- LiCuP in P4/nmm: r2SCAN formation energy per atom -0.46 eV per atom
- Mg2HgZnS4 in I-42m: r²SCAN+rVV10 formation energy per atom -1.11 eV per atom